First-principles data

The reaction Si-H + NH3 → Si-NH2 + H2 of one molecule with one Si-H bond in Si-rich a-SiN:H with 13 at.% H (Si52N56H16 model) (at one 1.48 Å bond picked as typical, with the attacked Si bonded to H at 1.48, N at 1.75, N at 1.77 and Si at 2.41 Å, and the leaving H to 1 Si, in the product) was studied in r²SCAN+rVV10 (remark: the glass is a bond-switching model; other bonds change too), where its distance from the attacked Si to the molecule's N equals 1.77 Å.